Computed values

At the RPBE level, Zr diffusion along the coincidence interface of Ru(0001) with Ti-terminated TiN(111) (matched at 16:13 surface cells, rotated by 13.9°, TiN strained by 0.3% and 0.3%) (remark: the same calculation in r2SCAN missed its lab check; an idealized interface) shows an energy penalty for substitutional occupancy by Zr relative to its most stable state there of 0.00 eV and an energy of the Zr–vacancy pair on the Ru lattice sites above the Zr ground-state configuration there of 1.20 eV.